DFT results

compound  space group  case  theory  lowest zone-center optical phonon frequency (negative if imaginary) [cm^-1]
Ag2BiGaS4  I-4, #82  on the lattice of Ag2BiGaSe4  HSE06  29.78